First-principles data

calcium zirconate (CaZrO₃) [Cmcm]; r²SCAN+rVV10; formation energy from the elements: -3.61 eV/atom; vs measured: CaZrO3 (perovskite, Pnma): formation enthalpy -1766.9 kJ/mol (298.15 K)
ZnRhDy [Pnma]; DFT-r2SCAN (remark: 4f moments left out); magnetization M: 0.00 μB/atom
BiAl₈In₃Sb₁₂ [P1], start: r²SCAN; GW (G0W0 from r²SCAN); calculated energy gap: 0.82 eV
CdAg₂GeSeS₃ [Cm]; DFT-HSE06; calculated min. direct gap: 1.40 eV; bandgap calculated with spin–orbit coupling (SOC): 1.39 eV
(001)-oriented Rh₂Ge surface [Pnma]; DFT-r2SCAN; electron work function: 4.64 eV
Hf₄LaN₆ [C2/m]; DFT-r2SCAN; formation energy from the elements: -1.66 eV/atom
Ta₄C₃ [R3m]; r²SCAN+rVV10; modulus of rigidity (G): 177 GPa; Young's modulus E: 444 GPa
Ba2Mg7 [R-3m]; r²SCAN+rVV10; calculated energy gap: 0.00 eV